Within r2SCAN ΔSCF on r2SCAN+rVV10 geometries, a Hf atom (in C7H11HfN; bonded to N and 5 C, and to 3 O of the surface) of the adsorbed product of the step O-H* + O-Hf(C5H5)(NMe2)2* → (O)2Hf(C5H5)(NMe2)* + HNMe2 (earlier: HfCp(NMe2)3 binds at O-H and loses NMe2 as HNMe2) on amorphous HfO2 with 6.7 OH groups/nm² (coverage 0.84 per nm²) (remark: not checked against measurements; one small patch, and a learned potential made the glass; the product may have lower forms; less sure for a transition metal in a compound) is found to have a Hf 4f7/2 core-level shift relative to Hf bonded to 3 N and 5 C in gas-phase HfCp(NMe2)3 of 0.13 eV, an initial-state part of the Hf 4f7/2 shift (relative to Hf bonded to 3 N and 5 C in gaseous HfCp(NMe2)3) of 0.82 eV and a final-state (screening) part of the Hf 4f7/2 shift (relative to Hf bonded to 3 N and 5 C in gaseous HfCp(NMe2)3) of -0.69 eV.